Calculated properties

With a collision-limit estimate on ωB97M-V//PBE0-D3(BJ), we obtain for the gas-phase reaction VOBr3 → VOBr2 + Br (remark: not checked against measurements; unsure, as CCSD(T) disagrees) a log₁₀ of the upper-bound high-pressure-limit rate coefficient in s⁻¹ at 200 °C of -6.7, a log₁₀ of the upper-bound high-pressure-limit rate coefficient in s⁻¹ at 300 °C of -2.6 and a log₁₀ of the upper-bound high-pressure-limit rate coefficient in s⁻¹ at 400 °C of 0.4.